Simulation summary

Compound	System	Theory	Remark	Result
decomposition of adsorbed CF3C(O)2CC(CF3)O to adsorbed CC(CF3)O and adsorbed CF3C(O)O on the Rh(100) surface	-	harmonic transition-state theory on RPBE//rev-vdW-DF2	-	lg(k_fwd/s⁻¹) at 200 °C 8.2; lg(k_fwd/s⁻¹) at 300 °C 9.1; lg(k_fwd/s⁻¹) at 400 °C 9.8; log10 of the reverse rate coefficient in s⁻¹ per surface site at 300 °C, for unit coverages of the reacting species -5.2
N2O* dissociation to N2* + O* on Cl/Ir(111) with 7.8 Cl atoms/nm²	in-plane cell area 1.03 nm²	harmonic transition-state theory on r2SCAN+rVV10//rev-vdW-DF2	the same calculation in rev-vdW-DF2 missed its lab check on clean surfaces' barriers; the layer rearranges into a higher form than its reference, and a lower one may exist; the search may have missed a lower arrangement of the layer	lg(k_fwd/s⁻¹) at 200 °C 6.2; lg(k_fwd/s⁻¹) at 300 °C 6.9; lg(k_fwd/s⁻¹) at 400 °C 7.3; log10 of the reverse rate coefficient in s⁻¹ per surface site at 300 °C, for unit coverages of the reacting species -6.2; log10 of the reactive uptake coefficient at 300 °C, excluding site blocking by the layer -5.6
the reaction SiH2I2* → SiH2I* + I* on Co/Si-terminated CoSi(100) precovered with 4.3 PF3 per nm²	1.17 nm² cell	harmonic transition-state theory on RPBE//rev-vdW-DF2	only an estimate, as no saddle converged; the reactant is unbound in this method, so this means little	lg(k_fwd/s⁻¹) at 200 °C -12.6; lg(k_fwd/s⁻¹) at 300 °C -8.4; lg(k_fwd/s⁻¹) at 400 °C -5.4
reaction Zr(CH3)Cp2Cl* → ZrCp2Cl* + CH3* on Al-terminated D023-ZrAl3(110)	-	harmonic transition-state theory on RPBE//rev-vdW-DF2	only an estimate, as no saddle converged	lg(k_fwd/s⁻¹) at 200 °C 6.7; lg(k_fwd/s⁻¹) at 300 °C 7.7; lg(k_fwd/s⁻¹) at 400 °C 8.4; log10 of the reverse rate coefficient in s⁻¹ per surface site at 300 °C, for unit coverages of the reacting species 3.4
the reaction cyclo[CH(Si)CHCHCHCH]* → (Cp)* + Si* on Ni/Si-terminated NiSi(010) (axes b < a < c)	-	harmonic transition-state theory on rev-vdW-DF2	this method missed its lab check on barriers	lg(k_fwd/s⁻¹) at 200 °C 8.8; lg(k_fwd/s⁻¹) at 300 °C 9.7; lg(k_fwd/s⁻¹) at 400 °C 10.3; log10 of the reverse rate coefficient in s⁻¹ per surface site at 300 °C, for unit coverages of the reacting species 6.8
Ru(PF3)4* → Ru(PF3)3* + PF3* on Al/Ru-terminated RuAl(110)	-	harmonic transition-state theory on optB88-vdW//rev-vdW-DF2	the same calculation in rev-vdW-DF2 missed its lab check on barriers	lg(k_fwd/s⁻¹) at 200 °C 8.4; lg(k_fwd/s⁻¹) at 300 °C 9.2; lg(k_fwd/s⁻¹) at 400 °C 9.7; log10 of the reverse rate coefficient in s⁻¹ per surface site at 300 °C, for unit coverages of the reacting species 0.3
the reaction Co(tmeda)Cl* + Al(CH3)3Cl* → Co(tmeda)(CH3)Cl* + Al(CH3)2Cl* on Co(0001)	tmeda: tetramethylethylenediamine	harmonic transition-state theory on r2SCAN+rVV10//rev-vdW-DF2	the same calculation in rev-vdW-DF2 missed its lab check on barriers; a pose with a barely broken bond is lower; a bond is so stretched that an adsorbate may be little more than its pieces; its magnetic state may differ from rev-vdW-DF2's; the barrier may be far too high, as the path may not begin at the reactant's lowest pose; the path's real top is probably higher; only an estimate, as no saddle converged; a reactant or product has no intact minimum	log10(kf/s⁻¹) at 200 °C, per site at unit coverages 1.2; log10(kf/s⁻¹) at 300 °C, per site at unit coverages 3.0; log10(kf/s⁻¹) at 400 °C, per site at unit coverages 4.2
surface step SiCH3* + H* → CH4* + Si* over Si-terminated Mo5Si3(110)	-	harmonic transition-state theory on r2SCAN+rVV10//rev-vdW-DF2	the same calculation in rev-vdW-DF2 missed its lab check on barriers; a lower path, on which other bonds change too, may exist	log10(kf/s⁻¹) at 200 °C, per site at unit coverages -16.8; log10(kf/s⁻¹) at 300 °C, per site at unit coverages -11.5; log10(kf/s⁻¹) at 400 °C, per site at unit coverages -7.8; log10 of the reverse rate coefficient in s⁻¹ per surface site at 300 °C, for unit coverages of the reacting species -5.1
reaction RuCp2* → Ru(cyclo[CCHCHCHCH])(Cp)* + H* on Ru(10-15) precovered with 8.9 NH per nm²	in-plane cell area 1.69 nm²	harmonic transition-state theory on r2SCAN+rVV10//rev-vdW-DF2	the same calculation in rev-vdW-DF2 missed its lab check on clean surfaces' barriers; may be too fast, as any rise to the separated fragments isn't counted	lg(k_fwd/s⁻¹) at 200 °C 7.2; lg(k_fwd/s⁻¹) at 300 °C 8.2; lg(k_fwd/s⁻¹) at 400 °C 8.8
the reaction SiCl4* → SiCl3* + Cl* on Si-terminated IrSi(011) (axes b < a < c) precovered with 19.1 Ir per nm²	1.57 nm² cell	harmonic transition-state theory on optB88-vdW//rev-vdW-DF2	the same calculation in rev-vdW-DF2 missed its lab check on clean surfaces' barriers; the surface itself rearranges; may be too fast, as any rise to the separated fragments isn't counted	lg(k_fwd/s⁻¹) at 200 °C 9.2; lg(k_fwd/s⁻¹) at 300 °C 9.7; lg(k_fwd/s⁻¹) at 400 °C 10.1
Ta(CH3)3Cl2* dissociation into Ta(CH2)(CH3)2Cl2* and H* on Si-terminated TaSi2(10-12) with 7.9 preadsorbed Cl atoms per nm²	in-plane cell area 1.53 nm²	harmonic transition-state theory on optB88-vdW//rev-vdW-DF2	the same calculation in rev-vdW-DF2 missed its lab check on clean surfaces' barriers; the surface itself rearranges; the layer rearranges into a lower form than its reference; counts from the reactant's rearranged layer; the top may be too high, as its layer is in a higher form than the reactant's; may include a further rebuilding of the surface; may be too fast, as any rise to the separated fragments isn't counted	lg(k_fwd/s⁻¹) at 200 °C -12.0; lg(k_fwd/s⁻¹) at 300 °C -7.9; lg(k_fwd/s⁻¹) at 400 °C -5.0
reaction Ti(CH3)2Cp2* → Ti(CH3)Cp2* + CH3* on Si-terminated C54-TiSi2(111) precovered with 17.6 Ti per nm²	in-plane cell area 1.82 nm²	harmonic transition-state theory on r2SCAN+rVV10//rev-vdW-DF2	the same calculation in rev-vdW-DF2 missed its lab check on clean surfaces' barriers; the program warned about an electronic state; it may split as it lands; a lower path, on which other bonds change too, may exist; only an estimate, as no saddle converged; may be too fast, as any rise to the separated fragments isn't counted	lg(k_fwd/s⁻¹) at 200 °C 9.8; lg(k_fwd/s⁻¹) at 300 °C 10.6; lg(k_fwd/s⁻¹) at 400 °C 11.2